With HSE06@PBE, we obtain for CdAlInS2Te2 [C2] a calculated band gap E_g of 1.9 eV.

With HSE, we obtain for KNaTl₂Cl₈ [I4̄] a calculated band gap E_g of 3.5 eV.

Calculations on Sr₅CaAl₄ [P4/mmm] with r²SCAN yield a calculated band gap E_g of 0.0 eV.

Calculations on Y₄Al₅Zn [Amm2] with HSEsol yield a calculated band gap E_g of 0.0 eV.

With SOGGA11, we obtain for Ca₂LaYAl₄Si₄ [C2/m] a calculated band gap E_g of 0.0 eV.

With DD-RSH-CAM, we obtain for Nb₂MoO₈ [Cmm2] (pressure: 2.5 GPa) a calculated band gap E_g of 3.2 eV.

Calculations on V₃FeAl₂C₂ [P3m1] (-1% isotropic strain within the (0001) plane) with r²SCAN yield a calculated band gap E_g of 0.0 eV.

Calculations on C₁₂H₁₂S₄ [P2₁/c] with HSE06+D3(BJ) yield a calculated band gap E_g of 2.4 eV.

With DD-r²SCANH, we obtain for ZnAl₂O₄ spinel [Fd3̄m] (uniaxially strained by -1% along [110]) a calculated band gap E_g of 7.5 eV.

With DD-r²SCANH, we obtain for CB4Cl6O [R3m] (at 1 GPa) a calculated band gap E_g of 7.2 eV.

Calculations on C₆H₂Cl₄ [P2₁/c] with DD-RSH-CAM yield a calculated band gap E_g of 6.1 eV.

With HSE, we obtain for In2C3N6 [C2/m] a calculated band gap E_g of 2.1 eV.

With HSE12s, we obtain for MgBAsO5 [P3121] a calculated band gap E_g of 5.1 eV.

Calculations on WMoAs₂Br₂ [P3m1] (+1% isotropic strain within the (0001) plane) with HSE06+D3(BJ) yield a calculated band gap E_g of 1.1 eV.

With GGA-PBEsol, we obtain for Ca2ZnIn2 [C2/m] a calculated band gap E_g of 0.0 eV.

Calculations on Ba₃Ag₂Sb₄ [C2/m] (under +3% shear between [001] and [010]) with HISS+SOC yield a calculated band gap E_g of 0.0 eV.

Calculations on KO4Cl [P42/nmc] with DFT-LDA yield a calculated band gap E_g of 5.4 eV. Experimentally, KO4Cl (Pnma) has a band gap of 6.0 eV (approximate value).

With r²SCAN, we obtain for K₅PdAgO₂ [P4/mmm] (uniaxial strain ∥ [001]: +2%, transverse dimensions constant) a calculated band gap E_g of 0.2 eV.

Calculations on VCo₂Si₃ [R3m] (uniaxially strained by +1% along [0001]) with vdW-DF2 yield a calculated band gap E_g of 0.0 eV.

Calculations on BaScAgSe₃ [P2₁/m] (-1.6% isotropic strain within the (001) plane) with DFT-LDA yield a calculated band gap E_g of 0.5 eV.

Calculations on W2Re2S7Te [Pm] with HISS yield a calculated band gap E_g of 0.0 eV.

With GGA-PBEsol, we obtain for YRhH₆ [R3̄m] a calculated band gap E_g of 0.9 eV.

Calculations on TiRuCu [I4mm] with HSE yield a calculated band gap E_g of 0.0 eV.

With r²SCAN, we obtain for LaYAg₃Zn [Cm] (+2% (100) biaxial strain, out-of-plane dimension fixed) a calculated band gap E_g of 0.0 eV.

With RS-DDH, we obtain for Li₂Ga₂Se₃Te [C2] (constrained to the Li₂Ga₂S₃Te lattice) a calculated band gap E_g of 3.1 eV.

With PBEsol+DMFT, we obtain for Zr₄Fe₇Ge₆ [Im3̄m] (+3% isotropic strain within the (001) plane) a calculated band gap E_g of 0.0 eV.

With HSE06+D3, we obtain for C₄H₁₆Cl₆N₂Pt [Immm] a calculated band gap E_g of 3.7 eV.

Calculations on In₂GaAlSb₄ [R3m] with r²SCAN (remark: doubtful: the gap is so narrow that the bands may be crossed or inverted) yield a calculated band gap E_g of 0.0 eV.

Calculations on BaTi₂AlO₆ [Cm] (uniaxially strained by -1% along [001]) with HSE yield a calculated band gap E_g of 1.7 eV.

Calculations on Ag3BiSe4 [Pmn21] with r²SCAN yield a calculated band gap E_g of 0.0 eV.

With HSE12, we obtain for RhN2 [Pnnm] a calculated band gap E_g of 0.0 eV.

Calculations on MnC₁₈N₅H₁₆O₄ [P1̄] (uniaxially strained by +4.5% along [001]) with RS-DDH yield a calculated band gap E_g of 3.9 eV.